Simulation summary

Crystal, Case, Functional, Remark, "Base-10 logarithm of the rate constant (s⁻¹) at 300 °C, with the adsorbed state as the initial state", "Base-10 logarithm of the rate constant (s⁻¹) at 400 °C, with the adsorbed state as the initial state"
"silanol-terminated SiO2(101) in the α-cristobalite structure, αOH = 4.9 OH/nm² (single silanols only)", "reaction O-H* + SbCl3 → O-SbCl2* + HCl (first ligand exchange), 1.63 nm² slab cell", transition-state theory on ωB97M-V//r²SCAN+rVV10, r2SCAN+rVV10 missed its lab check on barriers; the products lie above the transition state, 6.2, 7.0